{"formula": "Ce3Pd3Bi4", "sg": "I-43d, cubic", "xc": "HSE06", "total magnetic moment per atom [μB/atom]": 0.12}